With r2SCAN + Boltzmann transport with a constant mean free path, we obtain for Lu2Ni12As7 (P-6) (relaxed using the r2SCAN functional) (remark: this method missed its lab check; so anisotropic that a polycrystal's value can lie far from the mean) an apparent Hall density at T = 295 K based on the magnitude of the average R_H of 0.709 ×10²² cm⁻³ and a Hall-effect mobility at 295 K per nm of carrier mean free path of 3.23 cm2/V·s.
Calculations on LaIr2Si2 (I4/mmm) (r2SCAN structure) with r2SCAN + Boltzmann transport with a constant mean free path (remark: this method missed its lab check; so anisotropic that a polycrystal's value can lie far from the mean) yield an apparent Hall density at T = 295 K based on the magnitude of the average R_H of 2.12 ×10²² cm⁻³ and a Hall-effect mobility at 295 K per nm of carrier mean free path of 1.57 cm2/V·s.
Calculations on CaNi4Sn2 (I4/mcm) (r2SCAN structure) with r2SCAN + Boltzmann transport with a constant mean free path (remark: this method missed its lab check; so anisotropic that a polycrystal's value can lie far from the mean) yield an apparent Hall density at T = 295 K based on the magnitude of the average R_H of 2.27 ×10²² cm⁻³ and a Hall-effect mobility at 295 K per nm of carrier mean free path of 1.72 cm2/V·s.
With r2SCAN + Boltzmann transport with a constant mean free path, we obtain for Ta2AlC MAX phase (relaxed using the r2SCAN functional) (remark: this method missed its lab check; so anisotropic that a polycrystal's value can lie far from the mean) an apparent Hall density at T = 295 K based on the magnitude of the average R_H of 2.04 ×10²² cm⁻³ and a Hall-effect mobility at 295 K per nm of carrier mean free path of 2.22 cm2/V·s.
With PBEsol + Boltzmann transport with a constant mean free path, we obtain for Ca3Au4 (R-3) (relaxed using the r2SCAN functional) (remark: the same calculation in r2SCAN missed its lab check) an apparent Hall density at T = 295 K based on the magnitude of the average R_H of 2.24 ×10²² cm⁻³ and a Hall-effect mobility at 295 K per nm of carrier mean free path of 1.25 cm2/V·s.
With r2SCAN + Boltzmann transport with a constant mean free path, we obtain for Ba5Al5Pb (P-6m2) (relaxed using the r2SCAN functional) (remark: this method missed its lab check) an apparent Hall density at T = 295 K based on the magnitude of the average R_H of 0.849 ×10²² cm⁻³ and a Hall-effect mobility at 295 K per nm of carrier mean free path of 1.58 cm2/V·s.
Calculations on Sr5Al9 (R-3m) (r2SCAN structure) with PBEsol + Boltzmann transport with a constant mean free path (remark: the same calculation in r2SCAN missed its lab check; so anisotropic that a polycrystal's value can lie far from the mean) yield an apparent Hall density at T = 295 K based on the magnitude of the average R_H of 1.79 ×10²² cm⁻³ and a Hall-effect mobility at 295 K per nm of carrier mean free path of 1.45 cm2/V·s.
With r2SCAN + Boltzmann transport with a constant mean free path, we obtain for SrAg5 (P6/mmm) (r2SCAN structure) (remark: this method missed its lab check) an apparent Hall density at T = 295 K based on the magnitude of the average R_H of 3.47 ×10²² cm⁻³ and a Hall-effect mobility at 295 K per nm of carrier mean free path of 1.52 cm2/V·s.
With PBEsol + Boltzmann transport with a constant mean free path, we obtain for C15 LaNi2 (relaxed using the r2SCAN functional) (remark: the same calculation in r2SCAN missed its lab check) an apparent Hall density at T = 295 K based on the magnitude of the average R_H of 2.11 ×10²² cm⁻³ and a Hall-effect mobility at 295 K per nm of carrier mean free path of 1.86 cm2/V·s.
With LAK + Boltzmann transport with a constant mean free path, we obtain for Li4Ba3Sb4 (Immm) (r2SCAN-optimized geometry with lattice parameters a < b < c) (remark: the same calculation in r2SCAN missed its lab check; without dispersion, so weakly bound layers or chains may lie too far apart; its Fermi surface is small, so slight doping could change this greatly; it has a gap, or nearly one, in some functional, so may be no metal; so anisotropic that a polycrystal's value can lie far from the mean; numerically unsure, as it hardly conducts in one direction) an apparent Hall density at T = 295 K based on the magnitude of the average R_H of 0.00331 ×10²² cm⁻³.
Calculations on theta-tantalum(III) nitride (relaxed using the r2SCAN functional) with r2SCAN+SOC + Boltzmann transport with a constant mean free path (remark: the same calculation in r2SCAN missed its lab check; its Fermi surface is small, so slight doping could change this greatly) yield an apparent Hall density at T = 295 K based on the magnitude of the average R_H of 0.00944 ×10²² cm⁻³ and a Hall-effect mobility at 295 K per nm of carrier mean free path of 9.79 cm2/V·s.
Calculations on ScOsB2 (Pnma) (after r2SCAN structural relaxation, unit cell with b < a < c) with PBEsol + Boltzmann transport with a constant mean free path (remark: the same calculation in r2SCAN missed its lab check) yield an apparent Hall density at T = 295 K based on the magnitude of the average R_H of 2.08 ×10²² cm⁻³ and a Hall-effect mobility at 295 K per nm of carrier mean free path of 1.03 cm2/V·s.